Computed values

## Hf₂CN [#129]
LDA results
remark: doubtful: it includes the strain energy of another functional's geometry
ΔE vs. Pmm2 order: 13.00 meV atom⁻¹